{"formula": "Zr3RuFe2", "sg": "No. 123", "case": "(101) facet, 9.0 Å thick", "xc": "HISS", "remark": "doubtful", "vacuum work function [eV]": 3.72}
{"formula": "WTiO4", "sg": "No. 18", "case": "(100) facet, 11.6 Å thick", "xc": "HSE06", "remark": "doubtful: this k-mesh is coarse for a metal", "vacuum work function [eV]": 5.70}